We ran r2SCAN+rVV10 on HfCl4 adsorbed on a full inhibitor layer of (3-aminopropyl)triethoxysilane (bound by APTES + H* → SiC7H18NO2* + C2H6O; 1.4 per nm²), less one molecule per cell, on a-SiO2 (4.1 OH/nm²) (1.45 nm² surface unit cell) (remark: not checked against measurements; one patch of a glass that a learned potential made; the slab has a lower form) and found that its molecular ΔE_ads (negative for binding) is -1.82 eV.